{"formula": "aqueous cleavage of the Si-N bond of Si(OH)3-N(SiH3)2 (a cluster model of silicon nitride) by water (helped by NH4⁺)", "case": "microsolvated by 3 extra waters, 1 mol/L etchant, associative route", "xc": "PBE0-D3(BJ)/SMD//B3LYP-D4", "remark": "this method missed its lab check", "Gibbs energy change ΔG for forming the prereaction complex from the separated reactants at 25 °C [kJ mol⁻¹]": 15.0, "ΔG‡(TS1) vs. separated reactants (Si–O formation + H transfer, 25 °C) [kJ mol⁻¹]": 97.0, "G(adduct intermediate) − G(separated reactants) at 25 °C [kJ mol⁻¹]": 93.3, "free energy of the product complex with respect to the isolated reactants at 25 °C [kJ mol⁻¹]": -3.5}
{"formula": "aqueous cleavage of the Si-Si bond of SiH2(OH)-SiH2BH3⁻ (a cluster model of boron-doped silicon) by water", "case": "+3 explicit H2O, pure H2O, direct, no adduct", "xc": "ωB97M-V/C-PCM//B3LYP-D4", "remark": "this method missed its lab check", "Gibbs energy change ΔG for forming the prereaction complex from the separated reactants at 25 °C [kJ mol⁻¹]": 15.7, "ΔG(separated reactants → TS, 25 °C) for concerted Si–O formation, Si–Si cleavage and 4 H transfers [kJ mol⁻¹]": 183.7, "free energy of the product complex with respect to the isolated reactants at 25 °C [kJ mol⁻¹]": -91.9}
{"formula": "Si-H cleavage by OH⁻(aq) in Si(SiH3)(OH)2-H (cluster model for Si)", "case": "microsolvated by 3 extra waters, 1 mol/L etchant, associative route", "xc": "LC-ωPBE-D3(BJ)/SMD//B3LYP-D4", "remark": "this method missed its lab check", "Gibbs energy change ΔG for forming the prereaction complex from the separated reactants at 25 °C [kJ mol⁻¹]": -4.0, "first transition-state free energy referenced to the reactants at infinite separation (silicon–oxygen bond formation, 25 °C) [kJ mol⁻¹]": 41.5, "free energy of intermediate 1 (adduct) at 25 °C with respect to the separated reactants [kJ mol⁻¹]": 19.7, "relative free energy of TS2 at 25 °C (Si-H cleavage, separated reactants taken as zero) [kJ mol⁻¹]": 38.7, "ΔG of the second intermediate vs. separated reactants (bond broken, new group bound to the center, 25 °C) [kJ mol⁻¹]": 11.5, "free energy of the H-transfer transition state TS3 relative to the isolated reactants at 25 °C [kJ mol⁻¹]": 18.1}
{"formula": "the aqueous cleavage of the In-O bond of In(OH)2(H2O)-OIn(OH)2(H2O) (a cluster model of In2O3) by H2O2 (keeping its O-O bond)", "case": "3 further explicit waters, etchant at 1 mol/L, a path on which the metal first binds the new group", "xc": "ωB97M-V/SMD//B3LYP-D4", "remark": "this method missed its lab check; includes the metal's uptake of water; the metal may hold too few waters; forms with a further bridge, which can be much lower, were left out", "Gibbs energy change ΔG for forming the prereaction complex from the separated reactants at 25 °C [kJ mol⁻¹]": -32.1, "first transition-state free energy referenced to the reactants at infinite separation (indium–oxygen bond formation, 25 °C) [kJ mol⁻¹]": -17.7, "ΔG of the first intermediate (bond unbroken, new non-aqua ligand on the metal) vs. separated reactants at 25 °C [kJ mol⁻¹]": -30.5, "G_rel of the 2nd TS (2 H transfers, T = 25 °C, zero at isolated reactants) [kJ mol⁻¹]": -20.1, "ΔG of the second intermediate vs. separated reactants (bond intact, new ligand other than H2O on the metal, 25 °C) [kJ mol⁻¹]": -39.2, "Gibbs free energy of TS3 (In-O bond cleavage) relative to the separated reactants at 25 °C [kJ mol⁻¹]": 4.4}
{"formula": "the aqueous cleavage of the Al-O bond of Al(OH)2(H2O)-OAl(OH)2(H2O) (a cluster model of Al2O3) by water", "case": "3 further explicit waters, in pure water, hydrolysis", "xc": "PBE0-D3(BJ)/SMD//B3LYP-D4", "remark": "this method missed its lab check; includes the metal's uptake of water; the metal may hold too few waters; forms with a further bridge, which can be much lower, were left out", "Gibbs energy change ΔG for forming the prereaction complex from the separated reactants at 25 °C [kJ mol⁻¹]": -11.5, "activation free energy ΔG‡ for breaking the Al-O bond at 25 °C (referenced to infinitely separated reactants) [kJ mol⁻¹]": 19.4, "free energy of the product complex with respect to the isolated reactants at 25 °C [kJ mol⁻¹]": -6.8}
{"formula": "the aqueous cleavage of the Si-Si bond of Si(OH)3-SiH3 (a cluster model of silicon) by H2F3⁻", "case": "3 further explicit waters, etchant at 1 mol/L, associative path", "xc": "PBE0-D3(BJ)/SMD//B3LYP-D4", "remark": "this method missed its lab check", "Gibbs energy change ΔG for forming the prereaction complex from the separated reactants at 25 °C [kJ mol⁻¹]": 7.9, "first transition-state free energy referenced to the reactants at infinite separation (silicon–fluorine bond formation, 25 °C) [kJ mol⁻¹]": 53.5, "G(adduct intermediate) − G(separated reactants) at 25 °C [kJ mol⁻¹]": 38.3, "ΔG‡ of TS2 for Si–Si scission with 4 H transfers at 25 °C, measured from the separated reactants [kJ mol⁻¹]": 54.8, "free energy of the product complex with respect to the isolated reactants at 25 °C [kJ mol⁻¹]": -105.6}
{"formula": "aqueous cleavage of the Si-O bond of Si(CH3)2(OSi(CH3)3)-OSi(CH3)3 by acid hydrolysis with H3O⁺", "case": "direct reaction in 1 M etchant without forming an adduct, 3 extra explicit solvent waters", "xc": "r2SCAN-D4/SMD//B3LYP-D4", "remark": "this method missed its lab check; probably too high, as the hydronium must stay beside the bond", "Gibbs energy change ΔG for forming the prereaction complex from the separated reactants at 25 °C [kJ mol⁻¹]": 21.7, "free energy of the product complex with respect to the isolated reactants at 25 °C [kJ mol⁻¹]": 33.7}
{"formula": "Si–Si cleavage through NH3-assisted water attack on SiH2(SiH3)-SiH3 (a molecular model of silicon) in aqueous solution", "case": "microsolvated by 3 extra waters, 1 mol/L etchant, associative route", "xc": "r2SCAN-D4/SMD//B3LYP-D4", "remark": "this method missed its lab check", "Gibbs energy change ΔG for forming the prereaction complex from the separated reactants at 25 °C [kJ mol⁻¹]": 28.2, "first transition-state free energy referenced to the reactants at infinite separation (silicon–oxygen bond formation, 25 °C) [kJ mol⁻¹]": 71.9, "free energy of intermediate 1 (adduct) at 25 °C with respect to the separated reactants [kJ mol⁻¹]": 66.9, "free energy of the second transition state (Si–Si bond breaking) with respect to the isolated reactants at 25 °C [kJ mol⁻¹]": 83.2, "ΔG of the second intermediate vs. separated reactants (bond broken, new group bound to the center, 25 °C) [kJ mol⁻¹]": 69.5, "free energy of the H-transfer transition state TS3 relative to the isolated reactants at 25 °C [kJ mol⁻¹]": 64.4}